1. ScZr4N4 (space group I4/m), start: r²SCAN: G0W0@r²SCAN quasiparticle weight Z at the Fermi level by G0W0 from r2SCAN 0.71, narrowing of the bands at the Fermi level by G0W0 from r2SCAN -2 %, occupied bandwidth by G0W0 from r2SCAN 2.84 eV